Q: What does PBEsol give for Fe2Co3Ir7 (Cmmm)?
A: The energy of mixing from Fe5Ir7 and Co5Ir7 in the Cmmm structure is -13.39 meV/atom, the Poisson's ratio (Hill average) is 0.246, the longitudinal speed of sound in a polycrystal is 5.373 km/s, the transverse speed of sound in a polycrystal is 3.118 km/s and the elastic Debye temperature is 442.0 K.